Calculated properties

r²SCAN with semicore states predicts that an O atom (bonded to 2 In and 1 Ga at 1.88 to 2.20 Å) in underdense amorphous InGaZnO4 of density 4.75 g/cm³ (quenched, defect-free, sample ID 2) (remark: such values missed their lab check; a learned potential made the glass) has a nuclear quadrupole coupling constant C_Q of ¹⁷O of 5.12 MHz. DD-r²SCAN gives C on Si's site in alpha-quartz SiO2 (P3221) (net spin 1 μB at charge +1 and 0 μB at charge 0) (remark: other motions may carry the capture; one vibration describes it poorly; the carrier changes its orbital on the way; such barriers missed their lab check, and real ones can be far lower) an activation barrier for capture of an electron at charge +1, Marcus model of 2.30 eV.